Compound; System; Method; Remark; Result
the transition state for diffusion of F into the Al/Co-terminated CoAl(110) surface; the most weakly bound atom of an adsorbed layer of 10.3 F atoms/nm² (7 per cell), with the others left on the surface, between its most stable site on the surface and that 2.15 to 4.3 Å deep; rev-vdW-DF2; the saddle leads to a state with another adatom moved; "F z-coordinate relative to the top atoms of the clean slab (positive towards vacuum) -1.99 Å; shortest F–Al distance 1.86 Å; shortest F–Co distance 1.87 Å; distance from F to its nearest F neighbor in the adlayer 3.83 Å; atoms-in-molecules (AIM) charge of fluorine -0.96 e"
F absorbed interstitially just under the Si-terminated NiSi₂(111) surface; the most weakly bound atom of an adsorbed layer of 9.8 F atoms/nm² (5 per cell), with the others left on the surface, most stable site up to 2.58 Å deep; rev-vdW-DF2; -; "F z-coordinate relative to the top atoms of the clean slab (positive towards vacuum) -0.45 Å; shortest F–Si distance 1.70 Å; shortest F–Ni distance 2.13 Å; distance from F to its nearest F neighbor in the adlayer 2.56 Å; atoms-in-molecules (AIM) charge of fluorine -0.87 e"